With r2SCAN, we obtain for zinc silicofluoride (R-3) a ΔE_rxn for hydrolytic decomposition yielding HF of 0.37 eV per H₂O.